Computed values

DFT-PBEsol predicts that diffusion of the N self-interstitial along the Σ5 (210)[001] symmetric tilt grain boundary in rock-salt TiN (remark: not checked against measurements) has a segregation energy from the same defect in bulk TiN (negative if bound) of -3.85 eV.